a-InGaZnO4 cooled at a rate of 270 × 10¹² K/s, In atom (bonded to 5 O and 1 H; to 6 O without the defect; 1.93 Å from the defect) at an O vacancy holding two H (charge +2; as one H on metal and a hydroxyl; the missing O was bonded to 2 In and 2 Ga; nearest metals Ga at 1.8 Å, In at 2.0 Å, Ga at 2.4 Å, In at 2.6 Å and In at 3.7 Å) | r2SCAN meta-GGA (remark: not checked against measurements; a learned potential made the glass; without the cell's charged background, about 0.2 eV higher per unit of positive charge; with the core hole its sign may differ) | initial-state contribution to the In 1s binding energy shift from the average over In atoms in the defect-free film 0.39 eV | initial-state In 1s core-level binding energy shift relative to the same atom in the defect-free structure 0.84 eV